Calculated properties

At the MACE-MPA-0 (machine-learned potential) level, Ca3Zn2Ga (space group P-3m1) shows a compression modulus of 31 GPa. At the r²SCAN+SOC level, Ba2WAlO6 (space group Fm-3m) shows a D(E) averaged from about 0.4 eV below to about 0.4 eV above EF of 0.422 states/eV per atom. At the HSE06 level, a (100) slab of LaBiO2Te (space group I4mm) (4.0 Å film) shows an ionization energy of 4.78 eV. At the MGGAC level, a two-dimensional structure of Hf2Pt2S3Se5 (space group Cm) (2 layers) (remark: doubtful) shows an ionization energy of 6.15 eV. According to N12, SrMnSi (space group P4/nmm) has a D(E) averaged from about 0.4 eV below to about 0.4 eV above EF of 0.788 states/eV per atom, a spin polarization around the Fermi energy of -18.29 % and a maximum local spin moment of 1.897 μ_B. At the r2SCAN level, a (11-20) slab of ScCrAs2 (space group R-3m) (5.6 Å film) shows a specific surface energy of 1.42 J/m². At the HSE06 level, a (100) slab of KMoPO5Cl (space group P4/nmm) (6.4 Å film) shows an average nearest-neighbor distance of 1.778 Å, a z_max − z_min of the slab's atomic positions of 6.508 Å and a shortest interatomic distance of 1.515 Å. According to r²SCAN+D3(BJ), Zr2TiSe6 (space group P-31m) has a theoretical band gap Eg of 0.32 eV. According to r2SCAN, a neutral oxygen-site vacancy (VO) (site 1 of 6) in WTi3O8 (space group Pmm2) (24-atom cell) has a mean radial shift ⟨Δr⟩ of the defect's first neighbours (negative if inward) of -0.401 Å and a largest host-atom relaxation distance of 0.683 Å. At the HSE06 level, a substitutional bismuth impurity at the antimony site (BiSb) (next to 4 In) in In4AlAs3Sb2 (space group R3m) (1 in 8) shows a ΔE_sub of 0.49 eV. At the HSE06 level, the (11-20) surface of Al2B2P3As (space group P3m1) (3.5 Å film) shows a theoretical band gap Eg of 1.86 eV. According to PBEsol, a (10-10) slab of Hf2Ni4ZnIn (space group P-3m1) (3.6 Å film) has a theoretical band gap Eg of 0.00 eV. At the r2SCAN level, Cd substituting for Pd in Pd2AuAl (space group P4/mmm) (1 in 16) shows a D(E) averaged from about 0.4 eV below to about 0.4 eV above EF of 0.305 states/eV per atom. According to SevenNet-0 (machine-learned potential), a substitutional cobalt impurity at the nickel site (CoNi) in FeNiSe4 (space group C2/m) (1 in 6) (remark: doubtful: it includes the strain energy of another functional's geometry) has a ΔE_sub of 0.07 eV. According to MACE-MPA-0 (machine-learned potential), TiNbRh6In4 (space group I4/mmm) (remark: doubtful: it relaxed to a cell whose proportions differ from the given one's by over 8%) has a compression modulus of 138 GPa. According to PBEsol, Zr2FeZn (space group Cmmm) has a theoretical band gap Eg of 0.00 eV. At the PBEsol level, a neutral oxygen-site vacancy (v_O) (2-fold site) in Mg2V2O7 (space group C2/m) (33-atom cell, from the pure elements) shows a formation energy E_f of 3.74 eV. According to PBEsol, Fr4SbAs5 (space group Cm) has a heat of formation of -0.35 eV atom⁻¹. At the rev-vdW-DF2 level, GaTeSiAs (space group P3m1) shows a heat of formation of -0.13 eV atom⁻¹. According to r2SCAN, the (11-20) surface of SrRhF6 (space group R-3m) (3.6 Å film) has an average nearest-neighbor distance of 1.988 Å, a z_max − z_min of the slab's atomic positions of 2.578 Å and a shortest interatomic distance of 1.905 Å. At the PET-OMat-S (machine-learned potential) level, a (001) slab of FeCo4Ni4 (space group I4/mmm) (5.2 Å film) shows a specific surface energy of 2.52 J/m². According to r2SCAN, a neutral copper-on-gold antisite (CuAu) in ZrAuCu4 (space group F-43m) (24-atom cell, from the pure elements) has a formation energy E_f of 0.93 eV. At the PET-MAD-S 1.6 (machine-learned potential) level, VW4Sn (space group Amm2) shows a heat of formation of 0.27 eV atom⁻¹. According to optB88-vdW, a (11-20) slab of BaRh2In (space group R-3m) (11.5 Å film) has a theoretical band gap Eg of 0.00 eV.